Simulation summary

formula  space group  case  theory  remark  result
monoclinic ordered W0.5Mo0.5Te2  Cm  -  DFT (r2SCAN)  doubtful  CBM effective mass 0.46 m_0
GaP  -  (110) film, about 8 Å thick, with As for the outermost P  DFT (LDA)  -  ionisation energy 5.2 eV